An O atom (bonded to 4 In; 3.86 Å from the defect) at an O vacancy (charge 0; the missing O was bonded to 4 In; nearest metals In at 1.7 Å, In at 2.3 Å, In at 2.6 Å, In at 2.7 Å and Ga at 2.9 Å) in indium gallium oxide (amorphous, 3 In per 1 Ga) was studied in LAK on r2SCAN geometries (remark: such values missed their lab check; a learned potential made the glass; it may ionize in a larger cell), where its ¹⁷O quadrupolar coupling constant C_Q equals 2.78 MHz.

An O atom (bonded to 1 In, 1 Ga and 1 Zn; 3.24 Å from the defect) at an O vacancy holding one H (charge -1; as H on metal; the missing O was bonded to 3 In and 1 Zn; nearest metals In at 1.7 Å, Zn at 1.7 Å, In at 2.1 Å, In at 2.5 Å and Ga at 3.6 Å) in amorphous InGaZnO₄ was studied in LAK on r2SCAN geometries (remark: such values missed their lab check; a learned potential made the glass; it may ionize in a larger cell; metals trap two of the electrons, and in HSE06 such forms are almost never as stable as charge +1), where its ¹⁷O quadrupolar coupling constant C_Q equals 4.05 MHz.

Within HSE06 on r2SCAN geometries, an O atom (bonded to 3 Ga; 3.74 Å from the defect) at interstitial H (charge +1; as a hydroxyl; nearest metals Ga at 2.3 Å, Ga at 2.4 Å, Ga at 2.6 Å, Zn at 2.6 Å and Zn at 3.0 Å) in gallium zinc oxide (amorphous, 2 Ga per 1 Zn) (remark: such values missed their lab check; a learned potential made the glass) is found to have a ¹⁷O quadrupolar coupling constant C_Q of 6.20 MHz.

Within r2SCAN, an O atom (bonded to 1 Ga and 3 Zn; 3.94 Å from the defect) at interstitial H (charge -1; as H on metal; nearest metals Zn at 1.6 Å, Zn at 1.8 Å, Ga at 2.5 Å, Zn at 3.1 Å and Zn at 3.3 Å) in amorphous In-Ga-Zn oxide (In:Ga:Zn = 1:3:6) (remark: such values missed their lab check; a learned potential made the glass; usually not the lowest form at this charge) is found to have a ¹⁷O quadrupolar coupling constant C_Q of 2.78 MHz and a quadrupolar asymmetry parameter η_Q of 0.63.